DFT results

rev-vdW-DF2//r²SCAN+rVV10 predicts that the reaction O-H* + Zr(NMe2)4 → O-Zr(NMe2)3* + HNMe2 (first ligand exchange) on α-cristobalite SiO2(101) with 4.9 single Si-OH groups per nm² (1.63 nm² simulation cell) (remark: r2SCAN+rVV10 missed its lab check on barriers; no saddle was found; the barrier from the intact adsorbed state is unknown) has an energetic span of the reaction path, desorption included (largest rise from any state to a later one) of 0.82 eV.